Computed values

r²SCAN predicts that a pair made of Bi on a lattice site and C on a lattice site (Bi_Si–C_Si) in silicon (charge +1, C3v symmetry, atom: the defect's C, with 3 Si and 1 Bi as neighbours) has an Einstein wavenumber ν̃_E in the stiffest direction with the remaining atoms held fixed of 581 cm⁻¹, a second-highest vibrational wavenumber from the single-atom partial Hessian (all other atoms frozen) of 581 cm⁻¹ and an Einstein-oscillator wavenumber ν̃_E for one atom vibrating along its axis of smallest force constant in an otherwise rigid lattice of 469 cm⁻¹. RPBE-D3//r2SCAN+rVV10 predicts that AlMe2Cl adsorbed on α-cristobalite SiO2(101) with 4.9 Si-H per nm² (associative (non-dissociative) adsorption at 0.61 nm⁻²) (remark: not checked against measurements; counts from the monomer, though the vapour can be largely dimers) has an E_slab+ads − E_slab − E_ads,free of -0.54 eV.